Simulation summary

According to r2SCAN, trigonal Ti4Ta2InC4Sb2 in P3m1 (spin polarization neglected) has a mean atomic volume of 14.5 A^3/atom. At the r2SCAN+rVV10 level, chalcopyrite BeSiP2 shows a calculated energy gap of 1.41 eV. At the HSE06 level, Ca2P2O7 in C2/c shows a calculated energy gap of 7.22 eV. Experimentally, Ca2P2O7 (phase not stated) has an optical gap of 8.3 eV. At the r2SCAN+U+rVV10 level, the monoclinic Cu3O4(110) surface in C2/m shows a surface energy σ of 0.74 J/m2. According to r2SCAN+rVV10, Cs12Ag5CuGeTa5Te5S19 in P1 has a largest site-resolved magnetic moment of 0.42 μB, a spontaneous magnetization of 0.00 T and an energy gain of the FM state over the most stable alternative spin configuration of -5 meV per magnetic atom. At the r2SCAN+rVV10 level, monoclinic LiGdAg8Cd2Sn4Se8S8 in C2 (remark: the magnetic order is undecided) shows a largest site-resolved magnetic moment of 6.97 μB, a spontaneous magnetization of 0.10 T and an energy gain of the FM state over the most stable alternative spin configuration of -2 meV per magnetic atom. At the r2SCAN level, the hexagonal CaTe(10-11) surface in P63/mmc shows a surface energy σ of 0.59 J/m2. According to r2SCAN, the rhombohedral Sr3IrO6(01-12) surface in R-3c (remark: may be polar) has a surface energy σ of 1.12 J/m2. At the r2SCAN+rVV10 level, cubic BaMg3HgTe5 in P213 shows a calculated minimum vertical gap between the valence and conduction bands of 1.75 eV. At the r2SCAN+rVV10 level, monoclinic Bi16MoSb15Te48 in Cm (remark: the magnetic order is undecided) shows a largest site-resolved magnetic moment of 2.22 μB, a spontaneous magnetization of 0.01 T and an energy gain of the FM state over the most stable alternative spin configuration of 0.0 meV per magnetic atom. At the r2SCAN level, the (20-1) surface of Ti8TaW11N20 in Pm shows a surface energy σ of 2.76 J/m2. At the HSE06 level, tetragonal Mg17Co3O20 in I4/m shows a ΔHf of -2.60 eV/atom. At the r2SCAN level, Rh2ZnTe in I4/mmm shows a largest site-resolved magnetic moment of 0.34 μB, a spontaneous magnetization of 0.14 T, a modulus of the electron spin polarization P(EF) of 15 % and an energy gain of the FM state over the most stable alternative spin configuration of 9 meV per magnetic atom. According to r2SCAN+rVV10, rhombohedral LiCaMg3N3 in R3m has a net magnetic moment μ of 0.00 Bohr magnetons per atom. At the r2SCAN level, orthorhombic NiPtGeSi in Pmn21 shows a B0 of 164 GPa. According to HSE06+D3, chalcopyrite BeSiN2 in I-42d has a calculated energy gap of 4.88 eV. At the HSE06 level, orthorhombic RaSi2O5 in Pnma shows a calculated energy gap of 6.28 eV. According to r2SCAN+rVV10, the tetragonal LiSn2Te3(110) surface in P4/mmm has a work function of 4.99 eV. At the r2SCAN+D4 level, monoclinic V2Mo3Te10 in C2/m shows a net magnetic moment μ of 0.00 Bohr magnetons per atom. At the r2SCAN level, the monoclinic Cd11Zn4AlPTe15(001) surface in Cm shows a surface energy σ of 0.28 J/m2. At the r2SCAN level, the hexagonal LuBi(10-10) surface in P63/mmc (remark: on (10−10), with the saddle 0.19 eV below the gas) shows a kinetic barrier to dissociative adsorption of NH3 gas with the r2SCAN meta-GGA of 0.00 eV. According to r2SCAN+rVV10, Ba3Ge4Se in Pnma has a mean atomic volume of 31.6 A^3/atom. According to derived from a search for surface states (r2SCAN), tetragonal SrC2 in P42/mmc has a fraction of the bulk semilocal band gap retained at the surface of 100 %. At the r2SCAN+rVV10 level, neutral V_O in monoclinic LiY2FeO6 in P21/c shows a change in total supercell magnetisation on introducing a vacancy of 1.25 μB.